With B3LYP, we obtain for tetragonal K₂ZnGeSe₄ [P4/nbm] (same cell size and shape as Rb₂ZnGeSe₄) a theoretical energy band gap of 2.71 eV. Calculations on monoclinic ordered Sn₀.₅Si₂.₅N₄ [Pm] (strained +6.75% in shear between [010] and [001]) with GFN1-xTB (tight binding) yield a theoretical lowest direct bandgap of 1.741 eV. Calculations on TaW7 [C2/m] (-1.6% uniaxial strain along [100]) with EAM (force field) yield a volume per atom of 16.0 Å³ per atom. With PET-MAD-S 1.6 (machine-learned potential), we obtain for rhombohedral InIrF₆ [R-3] a C44 of 43.57 GPa, an isotropic Poisson ratio (VRH) of 0.269, a polycrystalline longitudinal elastic wave velocity v_l of 3.420 km s⁻¹, a polycrystalline transverse sound velocity of 1.923 km s⁻¹ and a θ_D from the mean sound velocity of 270.2 K. With revTPSS, we obtain for TlNbO4 [P2/c] (remark: doubtful) a direction-averaged hole mass m_h (harmonic mean) of 1.241 m₀. With PET-OMat-S (machine-learned potential), we obtain for rhombohedral KTiTe₂ [R3m] (same cell size and shape as KZrTe₂) a Hill shear modulus of 15.97 GPa, a VRH Young's modulus of 39.53 GPa, a C11 of 47.62 GPa, a C12 of 11.64 GPa, a C13 of 14.26 GPa and a C33 of 51.24 GPa. With r2SCAN+D3(BJ), we obtain for Sc2BiSbSe6 [Cm] a ΔH_f of -1.14 eV atom⁻¹. Calculations on trigonal InGa₅PSb₅ [P3m1] with DFT (r2SCAN) yield a volume per atom of 28.4 Å³ per atom. Calculations on monoclinic CrIr₂ [C2/m] with MACE-MPA-0 (machine-learned potential) yield a ΔH_f of -0.19 eV atom⁻¹. Calculations on tetragonal TaCo₄Al₃ [I4/mmm] with SevenNet-l3i5 (machine-learned potential) yield a volume per atom of 12.5 Å³ per atom. With DFT (PBEsol), we obtain for TaNiGe [P-62m] a DOS within ~0.2 eV of E_F of 0.757 states/eV per atom and a total-energy difference E − E_Pnma of 82.87 meV/atom. Calculations on tetragonal FePt₂Ni [P4/mmm] (+1.5% biaxial strain parallel to (001)) with r2SCAN+SOC yield a DOS within ~0.2 eV of E_F of 0.616 states/eV per atom, a largest atomic spin magnetic moment of 3.442 μ_B and a maximum absolute m_orb over all atomic sites of 0.076 μ_B. With DFT (PBEsol), we obtain for MoCrIr6 [P4/mmm] a DOS within ~0.2 eV of E_F of 0.649 states/eV per atom, a spin polarisation in the vicinity of the Fermi level of 41.85 % and a largest atomic spin magnetic moment of 1.960 μ_B. With WC, we obtain for hexagonal Zr₄B₂SbS [P-6m2] (remark: doubtful: it includes the strain energy of another functional's geometry) a ΔH_f of -1.02 eV atom⁻¹. With DFT (r2SCAN), we obtain for monoclinic ordered Mg₁.₅Zn₀.₂₅Cd₀.₂₅IrSi [Cm] a ΔH_f of -0.60 eV atom⁻¹. With DFT (r2SCAN), we obtain for trigonal CsMnNiCl₆ [P312] a DOS within ~0.2 eV of E_F of 0.537 states/eV per atom, a spin polarisation in the vicinity of the Fermi level of 100 % and a largest atomic spin magnetic moment of 3.863 μ_B. With DFT (r2SCAN), we obtain for cubic ScIr₂Cd [Fm-3m] an a-axis lattice constant of 6.431 Å, a mass per unit volume of 13.53 g/cm³ and a mean nearest-neighbor separation of 2.785 Å. With WC, we obtain for tetragonal Ba₂IrO₄ [I4/mmm] a DOS within ~0.2 eV of E_F of 0.544 states/eV per atom. Calculations on tetragonal MgScZr [I4mm] with DFT (PBEsol) yield a θ_D from the mean sound velocity of 345.2 K. Calculations on hexagonal Mn₃PbGe₂ [P6/mmm] with SevenNet-0 (machine-learned potential) (remark: without LO-TO splitting) yield a maximum zone-center phonon frequency (no LO-TO splitting) of 275 1/cm. Calculations on Ag8Al3Ga3 [Pm] (Pm order with 67% unlike pairs) with DFT (r2SCAN) yield a theoretical energy band gap of 0.00 eV. Calculations on orthorhombic BaCu₃O₄ [Cmmm] with AM05 (remark: doubtful: it includes the strain energy of another functional's geometry) yield a ΔH_f of -1.08 eV atom⁻¹. With hybrid DFT (HSE06), we obtain for Ba3EuTi4O10 [I4/mmm] a volume per atom of 14.0 Å³ per atom. With DFT (r2SCAN), we obtain for tetragonal CdSnO₂ [I-42d] a DOS within ~0.2 eV of E_F of 0.122 states/eV per atom.